Calculated properties

According to HISS, boron at an interstitial site (B_i) in low quartz (SiO2) (total spin moment of 1 μB in the 0 charge state and 0 μB in the -1 charge state, with a metastable structure in the 0 charge state) (remark: one charge is never the lowest (negative U); such values missed their lab check) has a reorganisation energy λ for q = 0, starting at the q = -1 equilibrium geometry of 1.61 eV and a reorganisation energy λ for q = -1, starting at the q = 0 equilibrium geometry of 2.18 eV. At the HSE level, a substitutional manganese impurity in diamond (carbon) (M_tot = 1 μ_B at q = 0, M_tot = 0 μ_B at q = -1) (remark: such values missed their lab check) shows a reorganisation energy λ for q = 0, starting at the q = -1 equilibrium geometry of 0.03 eV, an electron–phonon coupling strength (Huang–Rhys factor) in charge state 0, from the geometry of charge state -1 of 0.31, an effective phonon energy ħΩ in charge state 0, along the 0/-1 configuration coordinate of 95 meV, a reorganisation energy λ for q = -1, starting at the q = 0 equilibrium geometry of 0.03 eV, an electron–phonon coupling strength (Huang–Rhys factor) in charge state -1, from the geometry of charge state 0 of 0.32 and an effective phonon energy ħΩ in charge state -1, along the 0/-1 configuration coordinate of 97 meV. According to HISS, the yttrium–vacancy complex (Y_Al–Va_O) in alpha-Al2O3 (total spin moment of 0 μB in the +2 charge state and 1 μB in the +1 charge state, with a metastable structure in the +1 charge state) (remark: such values missed their lab check) has a reorganisation energy λ for q = +2, starting at the q = +1 equilibrium geometry of 1.57 eV, an electron–phonon coupling strength (Huang–Rhys factor) in charge state +2, from the geometry of charge state +1 of 24, an effective phonon energy ħΩ in charge state +2, along the +2/+1 configuration coordinate of 59 meV, a reorganisation energy λ for q = +1, starting at the q = +2 equilibrium geometry of 1.54 eV, an electron–phonon coupling strength (Huang–Rhys factor) in charge state +1, from the geometry of charge state +2 of 23 and an effective phonon energy ħΩ in charge state +1, along the +2/+1 configuration coordinate of 59 meV. At the DD-r2SCAN level, nitrogen at the oxygen position (N_O) in anatase (TiO2) (total spin moment of 2 μB in the +3 charge state and 1 μB in the +2 charge state, with a metastable structure in the +3 charge state) (remark: one charge is never the lowest (negative U); such values missed their lab check) shows a reorganisation energy λ for q = +3, starting at the q = +2 equilibrium geometry of 1.53 eV and a reorganisation energy λ for q = +2, starting at the q = +3 equilibrium geometry of 1.65 eV. According to HISS, molybdenum at the aluminum position (Mo_Al) in wurtzite AlN (P63mc) (spin-polarized, total moment 4 μB at charge state -1 and 5 μB at charge state -2) (remark: such values missed their lab check) has a reorganisation energy λ for q = -1, starting at the q = -2 equilibrium geometry of 0.93 eV, an electron–phonon coupling strength (Huang–Rhys factor) in charge state -1, from the geometry of charge state -2 of 31, an effective phonon energy ħΩ in charge state -1, along the -1/-2 configuration coordinate of 25 meV, a reorganisation energy λ for q = -2, starting at the q = -1 equilibrium geometry of 0.95 eV, an electron–phonon coupling strength (Huang–Rhys factor) in charge state -2, from the geometry of charge state -1 of 31 and an effective phonon energy ħΩ in charge state -2, along the -1/-2 configuration coordinate of 26 meV. According to HSE, the zinc–chromium complex (Zn_Si–Cr_i) in diamond cubic Si (spin-polarized, total moment 4 μB at charge state 0 and 5 μB at charge state -1) (remark: such values missed their lab check) has a reorganisation energy λ for q = 0, starting at the q = -1 equilibrium geometry of 0.09 eV, an electron–phonon coupling strength (Huang–Rhys factor) in charge state 0, from the geometry of charge state -1 of 4.4, an effective phonon energy ħΩ in charge state 0, along the 0/-1 configuration coordinate of 20 meV, a reorganisation energy λ for q = -1, starting at the q = 0 equilibrium geometry of 0.09 eV, an electron–phonon coupling strength (Huang–Rhys factor) in charge state -1, from the geometry of charge state 0 of 4.4 and an effective phonon energy ħΩ in charge state -1, along the 0/-1 configuration coordinate of 20 meV. At the r²SCAN level, zirconium at the magnesium position (Zr_Mg) in rock-salt MgO (spin-polarized, total moment 0 μB at charge state +2 and 1 μB at charge state +1) (remark: such values missed their lab check) shows a reorganisation energy λ for q = +2, starting at the q = +1 equilibrium geometry of 1.25 eV, an electron–phonon coupling strength (Huang–Rhys factor) in charge state +2, from the geometry of charge state +1 of 15, an effective phonon energy ħΩ in charge state +2, along the +2/+1 configuration coordinate of 78 meV, a reorganisation energy λ for q = +1, starting at the q = +2 equilibrium geometry of 1.24 eV, an electron–phonon coupling strength (Huang–Rhys factor) in charge state +1, from the geometry of charge state +2 of 15 and an effective phonon energy ħΩ in charge state +1, along the +2/+1 configuration coordinate of 76 meV. According to HISS, the niobium–silicon complex (Nb_Hf–Si_Hf) in baddeleyite-type HfO2 (total spin moment of 1 μB in the 0 charge state and 2 μB in the -1 charge state, with a metastable structure in the -1 charge state) (remark: such values missed their lab check) has a reorganisation energy λ for q = 0, starting at the q = -1 equilibrium geometry of 1.00 eV, an electron–phonon coupling strength (Huang–Rhys factor) in charge state 0, from the geometry of charge state -1 of 17, an effective phonon energy ħΩ in charge state 0, along the 0/-1 configuration coordinate of 54 meV, a reorganisation energy λ for q = -1, starting at the q = 0 equilibrium geometry of 0.98 eV, an electron–phonon coupling strength (Huang–Rhys factor) in charge state -1, from the geometry of charge state 0 of 17 and an effective phonon energy ħΩ in charge state -1, along the 0/-1 configuration coordinate of 52 meV. According to DD-r2SCAN, tin at the zinc position (Sn_Zn) in zincite (ZnO) (spin-polarized, total moment 0 μB at charge state +2 and 1 μB at charge state +1) (remark: from an extrapolated curve; such values missed their lab check) has a reorganisation energy λ for q = +1, starting at the q = +2 equilibrium geometry of 0.41 eV and an electron–phonon coupling strength (Huang–Rhys factor) in charge state +1, from the geometry of charge state +2 of 9.4. According to r²SCAN, Sn on Zr's site in monoclinic ZrO2 (P21/c) (net spin 0 μB at charge 0 and 1 μB at charge -1) (remark: one charge is never the lowest (negative U); such values missed their lab check) has a reorganisation energy λ for q = 0, starting at the q = -1 equilibrium geometry of 1.05 eV, an electron–phonon coupling strength (Huang–Rhys factor) in charge state 0, from the geometry of charge state -1 of 18, an effective phonon energy ħΩ in charge state 0, along the 0/-1 configuration coordinate of 52 meV and an effective phonon energy ħΩ in charge state -1, along the 0/-1 configuration coordinate of 38 meV. According to DD-r2SCAN, W on In's site next to interstitial O in InGaZnO4 (P2/m) (with its cations ordered, on the In site with 6 O neighbours at a mean 2.19 Å, net spin 0 μB at charge +1 and 1 μB at charge 0, in a metastable form at charge +1) (remark: such values missed their lab check) has a reorganisation energy λ for q = +1, starting at the q = 0 equilibrium geometry of 1.06 eV, an electron–phonon coupling strength (Huang–Rhys factor) in charge state +1, from the geometry of charge state 0 of 28, an effective phonon energy ħΩ in charge state +1, along the +1/0 configuration coordinate of 33 meV, a reorganisation energy λ for q = 0, starting at the q = +1 equilibrium geometry of 1.08 eV, an electron–phonon coupling strength (Huang–Rhys factor) in charge state 0, from the geometry of charge state +1 of 29 and an effective phonon energy ħΩ in charge state 0, along the +1/0 configuration coordinate of 32 meV. At the r²SCAN level, ruthenium at the cadmium position (Ru_Cd) in zinc-blende CdTe (total spin moment of 1 μB in the +1 charge state and 2 μB in the 0 charge state, with a metastable structure in the 0 charge state) (remark: such values missed their lab check) shows a reorganisation energy λ for q = +1, starting at the q = 0 equilibrium geometry of 0.23 eV, an electron–phonon coupling strength (Huang–Rhys factor) in charge state +1, from the geometry of charge state 0 of 35, an effective phonon energy ħΩ in charge state +1, along the +1/0 configuration coordinate of 6 meV, a reorganisation energy λ for q = 0, starting at the q = +1 equilibrium geometry of 0.23 eV, an electron–phonon coupling strength (Huang–Rhys factor) in charge state 0, from the geometry of charge state +1 of 34 and an effective phonon energy ħΩ in charge state 0, along the +1/0 configuration coordinate of 6 meV. At the HSE level, the sulfur–nitrogen complex (S_C–N_i) in 4H-SiC (C(h) site, total magnetization 1 μ_B (q = 0) and 0 μ_B (q = -1), metastable structure at q = -1) (remark: one charge is never the lowest (negative U); one charge would lose its carrier to a band; such values missed their lab check) shows a reorganisation energy λ for q = 0, starting at the q = -1 equilibrium geometry of 0.36 eV, an electron–phonon coupling strength (Huang–Rhys factor) in charge state 0, from the geometry of charge state -1 of 8.8, an effective phonon energy ħΩ in charge state 0, along the 0/-1 configuration coordinate of 34 meV, a reorganisation energy λ for q = -1, starting at the q = 0 equilibrium geometry of 0.20 eV, an electron–phonon coupling strength (Huang–Rhys factor) in charge state -1, from the geometry of charge state 0 of 3.5 and an effective phonon energy ħΩ in charge state -1, along the 0/-1 configuration coordinate of 39 meV. According to HSE, interstitial N in HfZrO4 (Pc) (net spin 0 μB at charge +3 and 1 μB at charge +2, in a metastable form at charge +3) (remark: such values missed their lab check) has a reorganisation energy λ for q = +3, starting at the q = +2 equilibrium geometry of 1.46 eV, an electron–phonon coupling strength (Huang–Rhys factor) in charge state +3, from the geometry of charge state +2 of 37, an effective phonon energy ħΩ in charge state +3, along the +3/+2 configuration coordinate of 35 meV, a reorganisation energy λ for q = +2, starting at the q = +3 equilibrium geometry of 1.42 eV, an electron–phonon coupling strength (Huang–Rhys factor) in charge state +2, from the geometry of charge state +3 of 32 and an effective phonon energy ħΩ in charge state +2, along the +3/+2 configuration coordinate of 40 meV. At the DD-r2SCAN level, chromium at the boron position (Cr_B) in c-BAs (spin-polarized, total moment 3 μB at charge state 0 and 4 μB at charge state -1) (remark: such values missed their lab check) shows a reorganisation energy λ for q = 0, starting at the q = -1 equilibrium geometry of 0.17 eV, an electron–phonon coupling strength (Huang–Rhys factor) in charge state 0, from the geometry of charge state -1 of 11, an effective phonon energy ħΩ in charge state 0, along the 0/-1 configuration coordinate of 16 meV, a reorganisation energy λ for q = -1, starting at the q = 0 equilibrium geometry of 0.16 eV, an electron–phonon coupling strength (Huang–Rhys factor) in charge state -1, from the geometry of charge state 0 of 9.7 and an effective phonon energy ħΩ in charge state -1, along the 0/-1 configuration coordinate of 16 meV. According to HISS, osmium at the gallium position (Os_Ga) in zinc-blende GaAs (F-43m) (spin-polarized, total moment 0 μB at charge state +1 and 1 μB at charge state 0) (remark: such values missed their lab check) has a reorganisation energy λ for q = +1, starting at the q = 0 equilibrium geometry of 0.18 eV, an electron–phonon coupling strength (Huang–Rhys factor) in charge state +1, from the geometry of charge state 0 of 12, an effective phonon energy ħΩ in charge state +1, along the +1/0 configuration coordinate of 14 meV, a reorganisation energy λ for q = 0, starting at the q = +1 equilibrium geometry of 0.18 eV, an electron–phonon coupling strength (Huang–Rhys factor) in charge state 0, from the geometry of charge state +1 of 12 and an effective phonon energy ħΩ in charge state 0, along the +1/0 configuration coordinate of 15 meV.